{"compound": "ScCu4Zn8", "space_group": "I4/mmm", "method": "DFT (r2SCAN)", "ε″ (interband, 3 eV)": 15, "ε″ (interband, 5 eV)": 5.7}
{"compound": "LiCa2AtO6", "space_group": "R-3", "method": "DFT (r2SCAN)", "avg. Bader charge (Li) [e]": 0.92, "avg. Bader charge (Ca) [e]": 1.63, "avg. Bader charge (At) [e]": 3.31, "avg. Bader charge (O) [e]": -1.25}
{"compound": "K2GeVF6", "space_group": "P-1, no. 2", "method": "r2SCAN+U", "convex hull distance ΔE_hull [meV per atom]": 187, "ρ [g/cm³]": 3.44}
{"compound": "CuMg2InS4", "space_group": "I-42m, no. 121", "method": "DFT (r2SCAN)", "average electron effective mass [m_0]": 0.25}
{"compound": "AuInP2", "space_group": "C2/m, no. 12", "method": "DFT (r2SCAN)", "ε″ (interband, 3 eV)": 12, "ε″ (interband, 5 eV)": 9.1}
{"compound": "CsLaSiSe4", "space_group": "P2_1, no. 4", "method": "r2SCAN+rVV10", "La NQCC (absolute value) [MHz]": 34.8, "highest NQR transition frequency for La [MHz]": 7.25, "V_zz(Si) [×10²¹ V/m²]": -0.98, "quadrupole asymmetry parameter for silicon": 0.39}
{"compound": "ScTi2NbN4", "space_group": "P2/m, no. 10", "method": "DFT (r2SCAN)", "ε″ (interband, 0.5 eV)": 63, "ε″ (interband, 0.75 eV)": 40, "ε″ (interband, 1 eV)": 16, "ε″ (interband, 1.25 eV)": 9.4, "ε″ (interband, 1.5 eV)": 5.2, "ε″ (interband, 2 eV)": 2.8}
{"compound": "RbCaInCl4", "space_group": "I4mm", "method": "r2SCAN+rVV10", "average electron effective mass [m_0]": 0.96}